Simulation summary

When the gas-phase reaction SiF3(OMe) → SiHF3 + HCHO is calculated with transition-state theory on ωB97M-V//PBE0-D3(BJ) (remark: not checked against measurements), the log10 of the high-pressure rate constant in s⁻¹ (200 °C) is -24.5, the log10 of the high-pressure rate constant in s⁻¹ (300 °C) is -18.0 and the log10 of the high-pressure rate constant in s⁻¹ (400 °C) is -13.3. We ran transition-state theory on PBE0-D3(BJ)//ωB97M-V on the gas-phase reaction W(OEt)5 → W(OH)(OEt)4 + C2H4 (remark: not checked against measurements) and found that its log10 of the high-pressure rate constant in s⁻¹ (200 °C) is -13.3, its log10 of the high-pressure rate constant in s⁻¹ (300 °C) is -8.6 and its log10 of the high-pressure rate constant in s⁻¹ (400 °C) is -5.3. We ran transition-state theory on CCSD(T)//PBE0-D3(BJ) on the gas-phase reaction SnCl3(NEtMe) → SnHCl3 + MeN=CHMe (remark: not checked against measurements) and found that its log10 of the high-pressure rate constant in s⁻¹ (200 °C) is -12.0, its log10 of the high-pressure rate constant in s⁻¹ (300 °C) is -7.6 and its log10 of the high-pressure rate constant in s⁻¹ (400 °C) is -4.5. We ran transition-state theory on CCSD(T)//PBE0-D3(BJ) on the gas-phase reaction InMe2(tBu) → InHMe2 + Me2C=CH2 (remark: not checked against measurements) and found that its log10 of the high-pressure rate constant in s⁻¹ (200 °C) is -5.6, its log10 of the high-pressure rate constant in s⁻¹ (300 °C) is -2.5 and its log10 of the high-pressure rate constant in s⁻¹ (400 °C) is -0.3. When the gas-phase reaction Sn(OiPr)4 → SnH(OiPr)3 + Me2CO is calculated with transition-state theory on r2SCAN-D4//PBE0-D3(BJ) (remark: not checked against measurements), the log10 of the high-pressure rate constant in s⁻¹ (200 °C) is -3.7, the log10 of the high-pressure rate constant in s⁻¹ (300 °C) is -0.5 and the log10 of the high-pressure rate constant in s⁻¹ (400 °C) is 1.7. When the gas-phase reaction BiH2(iBu) → BiH3 + Me2C=CH2 is calculated with transition-state theory on ωB97M-V//PBE0-D3(BJ) (remark: not checked against measurements; a lower saddle may have been missed), the log10 of the high-pressure rate constant in s⁻¹ (200 °C) is -11.9, the log10 of the high-pressure rate constant in s⁻¹ (300 °C) is -7.4 and the log10 of the high-pressure rate constant in s⁻¹ (400 °C) is -4.2. When the gas-phase reaction BiH2(NH2) → BiH + NH3 is calculated with transition-state theory on ωB97M-V//PBE0-D3(BJ) (remark: not checked against measurements; the products need a change of spin), the log10 of the high-pressure rate constant in s⁻¹ (200 °C) is -4.3, the log10 of the high-pressure rate constant in s⁻¹ (300 °C) is -1.2 and the log10 of the high-pressure rate constant in s⁻¹ (400 °C) is 1.0. When the gas-phase reaction AlMe2(iBu) → AlHMe2 + Me2C=CH2 is calculated with transition-state theory on PBE0-D3(BJ) (remark: not checked against measurements; the saddle lies below the separated products), the log10 of the high-pressure rate constant in s⁻¹ (200 °C) is 0.9, the log10 of the high-pressure rate constant in s⁻¹ (300 °C) is 3.0 and the log10 of the high-pressure rate constant in s⁻¹ (400 °C) is 4.5.